{"compound": "monoclinic HfO2", "system": "carbon substituting for oxygen complexed with fluorine in an interstitial position", "method": "r²SCAN", "remark": "the host may rearrange around C_O–F_i(-1); C_O–F_i can rearrange into a lower defect", "E(0/−) - E_VBM [eV]": 2.80, "E(−/3−) - E_VBM [eV]": 2.88}
{"compound": "ZnSr2Si2O7", "space_group": "No. 113", "system": "silicon on the zinc site", "method": "r2SCAN with HSE06 band edges", "remark": "further charges may be stable", "E(2+/0) - E_VBM [eV]": 4.64, "E_CBM - E(2+/0) [eV]": 1.17}
{"compound": "BN", "space_group": "No. 216", "system": "oxygen substituting for nitrogen complexed with oxygen substituting for nitrogen", "method": "PBE0", "E(2+/0) - E_VBM [eV]": 4.39}
{"compound": "Al4P6S18", "space_group": "No. 5", "system": "aluminum monovacancy, 2a site at (0, 0.35, 0)", "method": "HSE06", "remark": "further charges may be stable", "E(0/−) - E_VBM [eV]": 0.58, "E_CBM - E(0/−) [eV]": 2.62, "E(−/2−) - E_VBM [eV]": 0.67, "E_CBM - E(−/2−) [eV]": 2.54, "E(2−/3−) - E_VBM [eV]": 1.23, "E_CBM - E(2−/3−) [eV]": 1.97}
{"compound": "MgTe", "space_group": "No. 216", "system": "scandium substituting for magnesium", "method": "r2SCAN+rVV10 with HSE06 band edges", "E(+/0) - E_VBM [eV]": 2.46, "E_CBM - E(+/0) [eV]": 0.87}
{"compound": "Ga2SrGe2O8", "space_group": "No. 14", "system": "antimony substituting for germanium, at (0.44, 0.7, 0.06) on a 4e lattice site", "method": "HSE06", "E(+/0) - E_VBM [eV]": 3.70, "E_CBM - E(+/0) [eV]": 1.45, "E(0/−) - E_VBM [eV]": 4.01, "E_CBM - E(0/−) [eV]": 1.14}
{"compound": "RbTiO5P", "space_group": "No. 33", "system": "interstitial oxygen", "method": "HSE06", "E(3+/2+) - E_VBM [eV]": 0.23, "E_CBM - E(3+/2+) [eV]": 4.56, "E(2+/+) - E_VBM [eV]": 1.13, "E_CBM - E(2+/+) [eV]": 3.66, "E(+/0) - E_VBM [eV]": 1.66, "E_CBM - E(+/0) [eV]": 3.13}
{"compound": "TiSn9O20", "space_group": "C2/m", "system": "F on O's site, site 4i at 0.06 0 0.25", "method": "r2SCAN with HSE06 band edges", "remark": "further charges may be stable", "E(+/0) - E_VBM [eV]": 2.78, "E_CBM - E(+/0) [eV]": 0.49}
{"compound": "Pb4Zr3TiO12", "space_group": "P1", "system": "Zr vacancy, site 1a at 0.14 0.69 0.37", "method": "HSE06", "E(4+/+) - E_VBM [eV]": 0.63, "E_CBM - E(4+/+) [eV]": 3.34}
{"compound": "MgCd2ZnO4", "space_group": "Imma", "system": "Ho on Cd's site, site 4d at 0.25 0.25 0.75", "method": "HSE06", "remark": "further charges may be stable; 4f levels left out", "E(+/0) - E_VBM [eV]": 1.92, "E_CBM - E(+/0) [eV]": 0.00}
{"compound": "ZrCs2F6", "space_group": "No. 164", "system": "chromium substituting for zirconium", "method": "HSE06", "E(+/0) - E_VBM [eV]": 1.83, "E_CBM - E(+/0) [eV]": 7.38, "E(0/−) - E_VBM [eV]": 4.37, "E_CBM - E(0/−) [eV]": 4.84, "E(−/2−) - E_VBM [eV]": 8.75, "E_CBM - E(−/2−) [eV]": 0.47}
{"compound": "InGaZnO4", "space_group": "P2/m", "system": "N on O's site next to a vacancy of In, an ordered alloy", "method": "r²SCAN", "remark": "N_O–v_In(+4) may not be converged; N_O–v_In(+2) may not be converged", "E(4+/2+) - E_VBM [eV]": -0.07}